When an O atom (bonded to 2 In and 2 Zn; 3.38 Å from the defect) at an O vacancy with one H 2.3 Å away (charge -1; as H on metal; the missing O was bonded to 1 In and 3 Zn; the metals nearest to the vacant site are In at 1.5 Å, Zn at 1.7 Å, Zn at 1.9 Å, Zn at 2.4 Å and Zn at 3.4 Å) in amorphous ternary oxide containing indium and zinc in a mole ratio of 1 to 1 is calculated with DFT (r2SCAN) (remark: not checked against measurements; a learned potential made the glass; it may ionize in a larger cell; metals trap two of the electrons, and in HSE06 such forms are almost never as stable as charge +1; without the cell's charged background, about 0.2 eV higher per unit of positive charge; with the core hole its sign may differ), the O 1s BE shift (initial state only) vs. mean O BE of the defect-free film is 0.07 eV and the O 1s binding energy shift without final-state effects, relative to the same atom in the absence of the defect is 0.05 eV.
We ran HSE06+D3(BJ) on a V_O–H complex near the a-SiO2/1L-MoS2 interface (1.8 Å into the amorphous SiO2 from interface 1) (remark: one site in one model; not checked against measurements) and found that its binding energy (positive if bound) relative to interstitial H 5.1 Å into the amorphous SiO2 (Fermi level at mid-gap of monolayer MoS2) is 1.27 eV.
We ran r2SCAN on HSE06 geometries on Zn on Si's site next to interstitial Cr in diamond cubic Si [Fd-3m] (charge +1, spin 3/2, about C3v symmetry, nucleus: Cr with 1 Zn at 2.45 Å and 9 Si at 2.57 to 2.87 Å, part of the defect and with the most spin) (remark: transition-metal guests' couplings missed their lab check; may be spin-contaminated; the orbital term is left out, and may be large; in a test radical the isotropic part was over 25% off the all-electron value) and found that its A_iso(⁵³Cr) is 3.18 MHz and its ⁵³Cr dipolar hyperfine coupling A_dip (A∥ = A_iso + 2A_dip) is 1.58 MHz.
We ran DFT (r2SCAN) on interstitial H near the interface of Al2O3 on Ge(001) (0.0 Å into the amorphous Al2O3 from interface 2, the lower (001) face of Ge against Al2O3, bonded to 1 O at charge +1, bonded to 1 Ge at charge -1) (remark: one site in one model; one charge is only metastable; its depth differs with its charge; the same calculation in HSE06 missed its lab check) and found that its trap energy ET − EV for the +1/-1 transition, referenced to the Ge valence band is 0.54 eV.
We ran r2SCAN+rVV10 on W adatom at a close-packed Ir(100) step (remark: this method missed its lab check on metal adatoms; one such structure, met by chance) and found that its free-atom-referenced adsorption energy once the atom has entered or restructured the surface is -8.528 eV.
We ran DFT (r2SCAN) on an In atom (with a share of the trapped electrons; neighbours O at 2.17, 2.19, 2.23, 2.38 and 2.50 Å; nearest metal In at 2.86 Å; 1.93 Å from the defect) at an O vacancy holding one H (charge -1; as H on metal; the missing O was bonded to 2 In and 1 Zn; nearest metals In at 1.8 Å, In at 1.9 Å, Zn at 2.2 Å, Ga at 3.3 Å and Zn at 3.5 Å) in amorphous InGaZnO4 (cooled at 3 K/ps) (remark: such values missed their lab check, which had only other elements; a learned potential made the glass; it may ionize in a larger cell; metals trap two of the electrons, and in HSE06 such forms are almost never as stable as charge +1) and found that its ¹¹⁵In quadrupolar coupling constant C_Q is -210 MHz and its quadrupolar asymmetry is 0.47.
When a regular Si-N bond in the near-interface region between nitrided SiO2 and the polar faces of 4H-SiC (0.3 Å into the amorphous SiO2 from interface 1, the Si face, (0001), of 4H-SiC against nitrided SiO2, total charge 0, reaction: among the atoms of Si-N + HCl, a step that breaks Si-C and Cl-H and forms Si-Cl, Si-C and N-H) is calculated with HSE06 + transition-state theory with a kT/h prefactor (remark: one path at one site in one model; a more direct path may be much lower; more than one step, with one saddle converged; not checked against measurements), the zero-point-corrected log10 of the reverse reaction rate in s⁻¹ at 125 °C is -8.4 and the zero-point-corrected log10 of the reverse reaction rate in s⁻¹ at 400 °C is 0.6.
We ran harmonic transition-state theory on optB88-vdW//rev-vdW-DF2 on CH3CH2OH(ads) → CH2CH2OH(ads) + H(ads) on acetylacetonate-covered Ru(0001) (2.5 ligands/nm²) (1.59 nm² cell, acac: acetylacetonate) (remark: the same calculation in rev-vdW-DF2 missed its lab check on clean surfaces' barriers) and found that its log₁₀ of the forward rate constant kf (s⁻¹) at 200 °C is 4.8, its log₁₀ of the forward rate constant kf (s⁻¹) at 300 °C is 6.1, its log₁₀ of the forward rate constant kf (s⁻¹) at 400 °C is 7.0 and its log10(k_rev/s⁻¹) at 300 °C, per site at unit coverages is 7.6.
We ran r2SCAN ΔSCF on r2SCAN+rVV10 geometries on a surface Al atom (bonded to 9 Al, and to 2 O of the adsorbate; 0.1 Å above the adsorbate-free surface's top heavy atom) beside the adsorbed product of the step O2 → O* + O* (O2 dissociates at its O-O bond) on bare (111)-oriented aluminum surface (coverage 0.91 per nm²) (remark: its lab check passed, but had no case like this; the product may have lower forms) and found that its EB(Al 2p3/2) (EF = 0, calibrated to one experimental line) is 73.59 eV, its Al 2p3/2 relative binding energy (substrate line set to zero) is 0.94 eV, its ΔBE_initial(Al 2p3/2) vs. substrate peak is 0.52 eV and its final-state (screening) contribution to the Al 2p3/2 binding energy shift from the substrate line is 0.42 eV.
When the reaction of In(CH3)I2 with HI to form InI3 and CH4 in the gas phase is calculated with ωB97M-V//ωB97X-D3(BJ), the ΔrH(298 K) is -139.2 kJ mol⁻¹, the Gibbs free energy change for the reaction at 100 °C and 1 bar is -128.8 kJ mol⁻¹, the Gibbs free energy change for the reaction at 200 °C and 1 bar is -125.8 kJ mol⁻¹, the Gibbs free energy change for the reaction at 300 °C and 1 bar is -122.5 kJ mol⁻¹ and the Gibbs free energy change for the reaction at 400 °C and 1 bar is -119.2 kJ mol⁻¹.
We ran PBEsol on rescaled r2SCAN geometries on cleavage fracture on a (100) plane decorated with Ag_Cu substitutional defects in Cu [Fm-3m] (3.92 Ag per nm² or 1 per 4 primitive cells of the plane, neutral cell, cut between atomic planes 1.79 Å apart) (remark: not checked against measurements) and found that its change in work of separation per Ag solute atom vs. the undoped crystal, without surface relaxation is -0.47 eV, its peak cohesive stress in unrelaxed cleavage, approximated by the stress at r2SCAN's peak-stress opening is 23.2 GPa and its estimated change in peak cohesive stress (σ_max − σ_max,pure)/σ_max,pure at the r2SCAN peak-traction opening is -6.9 %.
We ran DFT (r2SCAN) on an O atom (bonded to 3 In and 1 Zn; to 3 In without the defect; 3.94 Å from the defect) at interstitial H (charge -1; as H on metal; nearest metals In at 1.9 Å, In at 1.9 Å, In at 2.5 Å, In at 3.1 Å and In at 3.4 Å) in amorphous ternary oxide containing indium and zinc in a mole ratio of 2 to 1 (remark: such values missed their lab check; a learned potential made the glass; the structure isn't a minimum in HSE06; usually not the lowest form at this charge; includes a lasting rearrangement of the glass) and found that its ¹⁷O quadrupolar coupling constant C_Q is 4.24 MHz and its quadrupolar asymmetry is 0.62.
We ran r2SCAN on r2SCAN+rVV10 geometries on a surface In atom (bonded to 3 As, and to N of the adsorbate; 0.2 Å below the adsorbate-free surface's top heavy atom) beside the adsorbed product of the step Hf(NMe2)4 → Hf(NMe2)3* + NMe2* on bare, unpassivated (110) InAs (coverage 0.64 per nm²) (remark: the product may have lower forms) and found that its Bader atomic charge q(In) in the electronic ground state is 1.02 e and its Bader atomic charge q(In) in the core-hole final state, hole charge counted is 1.16 e.
When one impact of a neutral 15 eV Ar atom on amorphous Al2O3 with no surface termination (incident along the normal, aimed at a point 0.1 Å from the middle of the widest gap between the top atoms, on a line that passes 0.60 Å from O 1.6 Å below the top and 1.78 Å from Al 1.7 Å below the top, slab at 0 K, depths below the host's highest atom, negative above it) is calculated with r2SCAN molecular dynamics (remark: one trajectory, not a mean; a learned potential made the glass), the kinetic energy of the substrate at t = 110.6 fs is 5.25 eV, the kinetic energy of the substrate at t = 131.6 fs is 4.85 eV, the kinetic energy of the substrate at t = 149.6 fs is 5.15 eV, the kinetic energy of the substrate at t = 167.6 fs is 5.49 eV, the kinetic energy of the substrate at t = 185.6 fs is 5.69 eV and the kinetic energy of the substrate at t = 227.6 fs is 4.93 eV.
When the aqueous half-reaction [Ce(C5H7O2)(H2O)6]³⁺ + H2O + e⁻ ⇌ [Ce(C5H7O2)(H2O)7]²⁺ (ligand, in any protonation state: acetylacetonate) is calculated with r2SCAN-D4/SMD//B3LYP-D4 with no outer waters and a literature proton hydration energy (remark: the same calculation in ωB97M-V/SMD missed its lab check; the method's mean absolute error on like measurements is 0.26 V; Ce's f orbital was held fixed, which can move it by several kJ/mol), the E° vs SHE is 0.98 V.
When a single Ga adatom on monolayer 1T-PtSe2 is calculated with HSE06//r2SCAN+rVV10 (remark: the same calculation in r2SCAN+rVV10 missed its lab check on barriers; the program warned about an electronic state; may depend on the cell and k-mesh), the surface migration energy by the hopping mechanism, easiest direction is 0.156 eV.
When a platinum-on-zirconium substitution in monoclinic ZrO2 [P21/c] (charge +1, spin 1/2, about C1 symmetry, nucleus: Zr with 7 O at 2.04 to 2.34 Å, 2.34 Å from the atom with the most spin) is calculated with DD-PBE0 on HSE06 geometries (remark: hardly checked against measurements for such a metal; the isotropic part lacks core polarization), the b(⁹¹Zr) (axial hf coupling, A∥ = a + 2b) is 0.28 MHz.
When an IrO2(110) slab [P42/mnm] (rutile-type structure, 15.9 Å slab, relaxed in the 1×1 cell, cut between atomic planes 0.74 Å apart, with O outermost on both sides, for the O atom 2.40 Å below the outermost atom) is calculated with DFT (r2SCAN) (remark: may be of another magnetic state), the atomic displacement along the outward surface normal from the bulk-truncated position is 0.01 Å, the in-plane displacement from the bulk position is 0.00 Å, the QTAIM atomic charge is -0.92 e and the closest O-Ir contact is 1.957 Å.
We ran HISS on H_i in a-In-Ti-O (In:Ti = 5:1) (mean over sites, Fermi level at the conduction band minimum, against ½H2) (remark: a learned potential made the glass; not checked against measurements; single trapped electrons weren't searched, and may be lower in hybrids) and found that its defect formation energy, q = +1 is -0.42 eV and its formation energy E_form at net charge -1, using only hydride-type structures at net charge -1 is 0.71 eV.
We ran DFT-LDA on monoclinic P21/c ZrO2 co-doped with Si (3.12%) and Ce (3.12%) on the cation sublattice (stress-free, one quasi-random Zr30SiCeO64 cell) (remark: not checked against measurements) and found that its shortest pseudocubic lattice parameter is 5.117 Å, its pseudocubic lattice parameter bpc, with apc ≤ bpc ≤ cpc is 5.150 Å and its long-axis lattice parameter of the pseudocubic cell is 5.293 Å.
When polar orthorhombic Hf0.5Zr0.5O2 (space group 29) with a cation-site Ce fraction of 12.5% ((001) film at -2% biaxial strain, one quasi-random Hf14Zr14Ce4O64 cell, uniform polarization reversal with the polar and spacer layers swapping roles) is calculated with r2SCAN+rVV10 (remark: this method missed its lab check; real films switch at far lower fields), the theoretical intrinsic coercivity from the steepest slope of the polarization-reversal path, forward is 10.7 MV/cm and the intrinsic Ec from the steepest slope of the path (backward) is 9.1 MV/cm.
We ran RPBE on a single C adatom on the Os(0001) surface (remark: not checked against measurements) and found that its adsorption energy relative to the free atom (negative = bound) is -7.317 eV.
When N migration by the interstitial mechanism in Mo2C [Pbcn] (at rest N takes a site of C and pushes that atom out) is calculated with RPBE on rescaled r2SCAN geometries (remark: not checked against measurements; the lowest interstitial has a host atom off its site, which may take a high barrier to reach; in the undisturbed crystal it would dissolve less, bind to vacancies more strongly and perhaps move faster; reaching this path from the most stable site may cost more), the migration energy Em along [001] excluding zero-point energy is 1.49 eV and the Em along [001] (incl. r2SCAN ZPE) is 1.47 eV.
When the reaction Co(iPr-amd)2* → Co(CH3CH(CH3)NC(CH2)NCH(CH3)CH3)(iPr-amd)* + H* on Si-terminated CoSi2(111) precovered with 6.1 H per nm² (1.49 nm² cell, iPr-amd: N,N'-diisopropylacetamidinate) is calculated with rev-vdW-DF2 (remark: this method missed its lab check on clean surfaces' barriers; any barrier to entering the layer is left out), the Ea,app (from the gas-phase reactant) is -1.15 eV.